DFT results

Task: estimate the DFT (r2SCAN) result for BaGeV2O8 (C2/m).
Answer: bulk over shear modulus 1.66, longitudinal sound speed 5.12 km/s, transverse sound speed 2.96 km/s, mean sound speed 3.29 km/s, Debye temperature 400 K and minimum lattice thermal conductivity 1.0 W/(m K)

Task: estimate the DFT (r2SCAN) result for Ga4CuFeMg2 (Amm2) (remark: metallic, and in good metals electrons carry most of the heat).
Answer: bulk over shear modulus 2.28, longitudinal sound speed 4.77 km/s, transverse sound speed 2.51 km/s, mean sound speed 2.80 km/s, Debye temperature 331 K and minimum lattice thermal conductivity 0.86 W/(m K)

Q: What does DFT (r2SCAN) give for Al2AuMgLa (Imm2) (remark: metallic, and in good metals electrons carry most of the heat)?
A: The bulk over shear modulus is 1.87, the longitudinal sound speed is 4.60 km/s, the transverse sound speed is 2.57 km/s, the mean sound speed is 2.86 km/s, the Debye temperature is 303 K and the minimum lattice thermal conductivity is 0.69 W/(m K).

Q: What does DFT (r2SCAN) give for ordered CaGa0.75Al0.25 (Pmm2) (remark: metallic, and in good metals electrons carry most of the heat)?
A: The bulk over shear modulus is 1.40, the longitudinal sound speed is 4.82 km/s, the transverse sound speed is 2.92 km/s, the mean sound speed is 3.23 km/s, the Debye temperature is 323 K and the minimum lattice thermal conductivity is 0.67 W/(m K).

Q: What does DFT (r2SCAN) give for SnAlAg6 (P4/mmm) (remark: metallic, and in good metals electrons carry most of the heat)?
A: The bulk over shear modulus is 3.83, the longitudinal sound speed is 3.75 km/s, the transverse sound speed is 1.65 km/s, the mean sound speed is 1.86 km/s, the Debye temperature is 213 K and the minimum lattice thermal conductivity is 0.58 W/(m K).

Q: What does DFT (r2SCAN) give for Zn5Pt6Ni (Immm) (remark: metallic, and in good metals electrons carry most of the heat)?
A: The bulk over shear modulus is 2.77, the longitudinal sound speed is 4.37 km/s, the transverse sound speed is 2.16 km/s, the mean sound speed is 2.42 km/s, the Debye temperature is 299 K and the minimum lattice thermal conductivity is 0.83 W/(m K).

Task: estimate the DFT (r2SCAN) result for ordered Hf0.75Ti0.25As (P3m1) (remark: metallic, and in good metals electrons carry most of the heat).
Answer: bulk over shear modulus 1.76, longitudinal sound speed 4.91 km/s, transverse sound speed 2.79 km/s, mean sound speed 3.10 km/s, Debye temperature 345 K and minimum lattice thermal conductivity 0.81 W/(m K)

Task: estimate the DFT (r2SCAN) result for RuMoNb2 (P4/mmm) (remark: metallic, and in good metals electrons carry most of the heat).
Answer: bulk over shear modulus 2.38, longitudinal sound speed 6.17 km/s, transverse sound speed 3.20 km/s, mean sound speed 3.58 km/s, Debye temperature 421 K and minimum lattice thermal conductivity 1.1 W/(m K)

Q: What does r2SCAN+rVV10 give for SnPdS3 (C2/m)?
A: The bulk over shear modulus is 2.14, the longitudinal sound speed is 3.21 km/s, the transverse sound speed is 1.72 km/s, the mean sound speed is 1.93 km/s, the Debye temperature is 201 K and the minimum lattice thermal conductivity is 0.45 W/(m K).

Task: estimate the r2SCAN+rVV10 result for C7H9NO2 (P-1).
Answer: bulk over shear modulus 2.13, longitudinal sound speed 4.19 km/s, transverse sound speed 2.25 km/s, mean sound speed 2.51 km/s, Debye temperature 372 K and minimum lattice thermal conductivity 1.2 W/(m K)

Q: What does r2SCAN+U give for Mn4LaSr3O10 (Pm) (remark: metallic, and in good metals electrons carry most of the heat)?
A: The bulk over shear modulus is 1.61, the longitudinal sound speed is 6.16 km/s, the transverse sound speed is 3.59 km/s, the mean sound speed is 3.99 km/s, the Debye temperature is 506 K and the minimum lattice thermal conductivity is 1.4 W/(m K).

Q: What does DFT (r2SCAN) give for Al6C3N2 (R-3m)?
A: The bulk over shear modulus is 1.48, the longitudinal sound speed is 10.5 km/s, the transverse sound speed is 6.29 km/s, the mean sound speed is 6.96 km/s, the Debye temperature is 926 K and the minimum lattice thermal conductivity is 2.6 W/(m K).